With DFT (r2SCAN), we obtain for WBe71 in P-62m a calculated band-gap energy of 0.00 eV.
With DFT (r2SCAN), we obtain for tetradymite-type Hf₂PTe₂ a calculated band-gap energy of 0.00 eV.
Calculations on Cs1 N1 O2 in Imm2, No. 44 with hybrid DFT (HSE06) yield a calculated band-gap energy of 4.38 eV.
Calculations on O2 Rb1 Sc1 in R3̄m, No. 166 with DFT (r2SCAN) yield a calculated band-gap energy of 3.84 eV.
Calculations on CsCl-type ThBi with DFT (r2SCAN) yield a calculated band-gap energy of 0.00 eV.
With DD-r2SCANH, we obtain for O9 Si2 V2 in C2/c, No. 15 a calculated band-gap energy of 4.74 eV.
Calculations on O3-NaScO₂ with evGW0 yield a calculated band-gap energy of 7.37 eV.
With hybrid DFT (HSE06), we obtain for BP in P3m1 a calculated band-gap energy of 2.03 eV. Experiment gives BP (zinc blende, F-43m) a band gap of 2.0 eV.
With DFT (r2SCAN), we obtain for Al2 Be3 Co1 in R3̄m, No. 166 a calculated band-gap energy of 0.00 eV.
With r2SCAN+rVV10, we obtain for SnS2 in P42/nmc a calculated band-gap energy of 1.35 eV. As measured, SnS2 (berndtite, P-3m1) has a band gap of 2.1 eV.
With r2SCAN+rVV10, we obtain for KAgCa2Cl6 in Cmcm a calculated band-gap energy of 3.91 eV.
Calculations on H1 N3 Th2 in P3m1, No. 156 with hybrid DFT (HSE06) yield a calculated band-gap energy of 2.53 eV.